First-principles data

a (001)-oriented tetragonal TiGaAl surface (I4₁/amd, tetragonal) (t_film = 12.0 Å) was studied in PBEsol, where its average DOS within approximately ±0.2 eV of the Fermi level equals 0.481 states/eV per atom.
Within r2SCAN, a (11-20)-oriented trigonal Pt₂Ga₂Al surface (P-3m1, trigonal) (t_film = 12.7 Å) is found to have an average DOS within approximately ±0.2 eV of the Fermi level of 0.286 states/eV per atom.
Within PBEsol, cubic Co₆BSn₂ (Fm-3m, cubic) is found to have an average DOS within approximately ±0.2 eV of the Fermi level of 1.023 states/eV per atom, a spin polarization P close to the Fermi level of 4.43 %, a Voigt–Reuss–Hill shear modulus of 109.8 GPa, an E_VRH of 279.4 GPa, a C11 of 332.0 GPa and a C12 of 141.5 GPa.
hexagonal BaCa₃Pd (P6₃/mmc, hexagonal) was studied in vdW-DF2 (remark: doubtful), where its average DOS within approximately ±0.2 eV of the Fermi level equals 0.866 states/eV per atom.
Within r2SCAN, a (100)-oriented monoclinic Fe₂Co₂Al₇ surface (C2/m, monoclinic) (t_film = 8.9 Å) is found to have an average DOS within approximately ±0.2 eV of the Fermi level of 0.397 states/eV per atom and a largest local spin magnetic moment μ_spin of 3.129 μ_B.
a (110)-oriented tetragonal NiCu₂Zn₃ surface (P4/mmm, tetragonal) (t_film = 7.5 Å) was studied in r2SCAN (remark: doubtful), where its average DOS within approximately ±0.2 eV of the Fermi level equals 0.470 states/eV per atom.
Within BEEF-vdW, the (10-10) surface of Zr3IrGa5 (P-62m) (23.0 Å film) is found to have an average DOS within approximately ±0.2 eV of the Fermi level of 0.390 states/eV per atom.
An ultrathin sheet of tetragonal Ta₅Se₂ (I4/mmm, tetragonal) (2 layers thick) was studied in r2SCAN+D3(BJ), where its average DOS within approximately ±0.2 eV of the Fermi level equals 0.605 states/eV per atom.